Calculated properties

| Compound | System | Theory | Bader charge of the reacting Ru atom at the transition state [e] | Bader charge of the reacting C atom at the transition state [e] | Bader charge of the reacting H atom at the transition state [e] |
|---|---|---|---|---|---|
| bare (0001) face of ruthenium | reaction phenol → C6H5O* + H* (by C-H scission), 1.01 nm² cell | r²SCAN+rVV10 | 0.10 | -0.23 | -0.06 |